Calculations on tetragonal B4 Co4 Gd1 [P4_2/nmc, tetragonal] with r2SCAN yield a states at the Fermi level per eV per atom of its element (Gd 5d) of 0.29, a states at the Fermi level per eV per atom of its element (Gd 4f) of 0.010, a states at the Fermi level per eV per atom of its element (Co 3d) of 0.39 and a states at the Fermi level per eV per atom of its element (B 2p) of 0.14.

Calculations on Ti11Rh4Zn9 [Cmmm] with r2SCAN yield a states at the Fermi level per eV per atom of its element (Ti 3d) of 0.78, a states at the Fermi level per eV per atom of its element (Rh 4d) of 0.25 and a states at the Fermi level per eV per atom of its element (Zn 3d) of 0.013.

With r2SCAN, we obtain for monoclinic Mn2 S3 [C2/m, monoclinic] a states at the Fermi level per eV per atom of its element (Mn 3d) of 0.22 and a states at the Fermi level per eV per atom of its element (S 3p) of 0.27.

With r2SCAN+rVV10, we obtain for monoclinic La2 Mg2 Sb3 [C2/m, monoclinic] a states at the Fermi level per eV per atom of its element (La 5d) of 1.47, a states at the Fermi level per eV per atom of its element (La 4f) of 0.094, a states at the Fermi level per eV per atom of its element (Sb 5s) of 0.012 and a states at the Fermi level per eV per atom of its element (Sb 5p) of 0.12.

With r2SCAN, we obtain for monoclinic Sb1 Sc6 Se3 [P2_1/m, monoclinic] a states at the Fermi level per eV per atom of its element (Sc 3d) of 0.87, a states at the Fermi level per eV per atom of its element (Sb 5s) of 0.007, a states at the Fermi level per eV per atom of its element (Sb 5p) of 0.052 and a states at the Fermi level per eV per atom of its element (Se 4p) of 0.049.

Calculations on Rb6Au2OF [R-3m] with r2SCAN+rVV10 yield a states at the Fermi level per eV per atom of its element (Au 5d) of 0.005, a states at the Fermi level per eV per atom of its element (O 2p) of 0.078 and a states at the Fermi level per eV per atom of its element (F 2p) of 0.018.

With r2SCAN, we obtain for orthorhombic Al4 Au1 Ca1 [Cmcm, orthorhombic] a states at the Fermi level per eV per atom of its element (Ca 3d) of 0.27, a states at the Fermi level per eV per atom of its element (Au 5d) of 0.046 and a states at the Fermi level per eV per atom of its element (Al 3p) of 0.20.

Calculations on Ni4AlSi3 [R3] with r2SCAN yield a states at the Fermi level per eV per atom of its element (Ni 3d) of 0.26, a states at the Fermi level per eV per atom of its element (Al 3p) of 0.15 and a states at the Fermi level per eV per atom of its element (Si 3p) of 0.15.

Calculations on monoclinic Se6 Tl2 U1 Zr2 [C2/m, monoclinic] with r2SCAN+rVV10 yield a states at the Fermi level per eV per atom of its element (Tl 6s) of 0.009, a states at the Fermi level per eV per atom of its element (Tl 6p) of 0.075, a states at the Fermi level per eV per atom of its element (U 6d) of 0.55, a states at the Fermi level per eV per atom of its element (U 5f) of 0.38, a states at the Fermi level per eV per atom of its element (Zr 4d) of 1.15 and a states at the Fermi level per eV per atom of its element (Se 4p) of 0.087.

With r2SCAN, we obtain for tetragonal Ba1 In2 Mg9 [I4_1/amd, tetragonal] a states at the Fermi level per eV per atom of its element (Ba 5d) of 1.12, a states at the Fermi level per eV per atom of its element (In 5s) of 0.10 and a states at the Fermi level per eV per atom of its element (In 5p) of 0.32.

Calculations on monoclinic Cu5 Ni1 [C2/m, monoclinic] with r2SCAN yield a states at the Fermi level per eV per atom of its element (Ni 3d) of 0.81 and a states at the Fermi level per eV per atom of its element (Cu 3d) of 0.12.

Calculations on tetragonal B2 Ti1 W2 [P4/mbm, tetragonal] with r2SCAN yield a states at the Fermi level per eV per atom of its element (Ti 3d) of 0.38, a states at the Fermi level per eV per atom of its element (W 5d) of 0.23 and a states at the Fermi level per eV per atom of its element (B 2p) of 0.042.